PW91 predicts that AuFeTe2 (10-10) (space group P-3m1) (10.7 Å thick layer) (remark: doubtful) has a D(E) averaged from about 0.2 eV below to about 0.2 eV above EF of 1.030 states/eV per atom.
DFT-PBEsol gives a thin (11-20)-oriented layer of tantalum carbide (TaC) (thickness of about 8 Å, with substitution of the outermost Ta by Nb) (remark: doubtful) a D(E) averaged from about 0.2 eV below to about 0.2 eV above EF of 0.399 states/eV per atom.
MS2 predicts that BaSn (space group Cmcm) has a D(E) averaged from about 0.2 eV below to about 0.2 eV above EF of 0.369 states/eV per atom and a Fermi-surface average of vF of 3.495 10⁵ m/s.
DFT (LDA) gives NaAlSi (100) (space group P4/nmm) (10.2 Å thick layer) a D(E) averaged from about 0.2 eV below to about 0.2 eV above EF of 0.170 states/eV per atom.
r2SCAN+rVV10 gives the (100) surface of mercury telluride (HgTe) (space group I-4m2) (14.7 Å thick layer) a D(E) averaged from about 0.2 eV below to about 0.2 eV above EF of 0.327 states/eV per atom.
DFT (LDA) predicts that Mn2Au5 (100) (space group C2/m) (4.5 Å thick layer) has a D(E) averaged from about 0.2 eV below to about 0.2 eV above EF of 0.483 states/eV per atom, a spin polarization near the Fermi level of -34.44 % and a largest single-site spin moment (m_max) of 4.144 μ_B.
DFT-r2SCAN gives Ag2NiSn (space group Pmn2_1) a D(E) averaged from about 0.2 eV below to about 0.2 eV above EF of 0.431 states/eV per atom.
LDA (VWN) gives the (111) surface of CoPd3 (space group Pm-3m) (6.7 Å film) a D(E) averaged from about 0.2 eV below to about 0.2 eV above EF of 1.631 states/eV per atom, a spin polarization near the Fermi level of -70.47 % and a largest single-site spin moment (m_max) of 2.157 μ_B.
optB88-vdW gives CoAg (space group P-6m2) a D(E) averaged from about 0.2 eV below to about 0.2 eV above EF of 1.168 states/eV per atom, a Fermi-surface average of vF of 2.867 10⁵ m/s, a spin polarization near the Fermi level of -74.71 % and a largest single-site spin moment (m_max) of 1.652 μ_B.
DFT-PBE gives NiAs-type PtPb (10-10) (14.9 Å thick layer) a D(E) averaged from about 0.2 eV below to about 0.2 eV above EF of 0.553 states/eV per atom.
DFT (LDA) gives rock-salt TiN (space group Fm-3m) a D(E) averaged from about 0.2 eV below to about 0.2 eV above EF of 0.396 states/eV per atom and a Fermi-surface average of vF of 7.381 10⁵ m/s.
DFT-PBE gives the (001) surface of Pd (space group Fm-3m) (5.9 Å film) a D(E) averaged from about 0.2 eV below to about 0.2 eV above EF of 2.375 states/eV per atom.
vdW-DF2 predicts that a sheet of Nb2WMoS8 (space group Cm) (2 layers) has a D(E) averaged from about 0.2 eV below to about 0.2 eV above EF of 0.508 states/eV per atom.
DFT-PBE gives Zr2VCoH6 (010) (space group Amm2) (3.6 Å thick layer) a D(E) averaged from about 0.2 eV below to about 0.2 eV above EF of 0.479 states/eV per atom, a spin polarization near the Fermi level of -5.83 % and a largest single-site spin moment (m_max) of 0.834 μ_B.
DFT-PBEsol gives L12 NbCo3 a D(E) averaged from about 0.2 eV below to about 0.2 eV above EF of 0.988 states/eV per atom and a Fermi-surface average of vF of 2.609 10⁵ m/s.
rev-vdW-DF2 predicts that a 2D slab of ZrTaS2Se2 (space group Pm) (thickness of 3 layers) (remark: doubtful) has a D(E) averaged from about 0.2 eV below to about 0.2 eV above EF of 0.405 states/eV per atom.
DFT-r2SCAN gives TiV4Si3 (101) (space group I4/mcm) (10.6 Å thick layer) a D(E) averaged from about 0.2 eV below to about 0.2 eV above EF of 0.751 states/eV per atom.
BLYP predicts that monoclinic cobalt monogermanide has a D(E) averaged from about 0.2 eV below to about 0.2 eV above EF of 0.535 states/eV per atom.
DFT (LDA) predicts that the (101) surface of ditungsten boride (W2B) (space group I4/mcm) (5.4 Å thick layer) has a D(E) averaged from about 0.2 eV below to about 0.2 eV above EF of 0.738 states/eV per atom.
revPBE predicts that molybdenum (Mo) (space group Im-3m) has a D(E) averaged from about 0.2 eV below to about 0.2 eV above EF of 0.623 states/eV per atom and a Fermi-surface average of vF of 7.863 10⁵ m/s.
DFT-PBEsol predicts that a thin (10-10)-oriented layer of zirconium nitride (ZrN) (thickness of about 8 Å, with substitution of the outermost N by C) has a D(E) averaged from about 0.2 eV below to about 0.2 eV above EF of 0.398 states/eV per atom.
DFT (LDA) gives the (001) surface of V4GaS8 (space group F-43m) (4.8 Å film) a D(E) averaged from about 0.2 eV below to about 0.2 eV above EF of 0.485 states/eV per atom, a spin polarization near the Fermi level of 21.64 % and a largest single-site spin moment (m_max) of 0.674 μ_B.
DFT-PBEsol predicts that the (100) surface of RuPdNiSi6 (space group I4mm) (5.9 Å film) has a D(E) averaged from about 0.2 eV below to about 0.2 eV above EF of 0.401 states/eV per atom.
LDA (VWN) gives Li2Au3Sn (space group C2/m) a D(E) averaged from about 0.2 eV below to about 0.2 eV above EF of 0.279 states/eV per atom.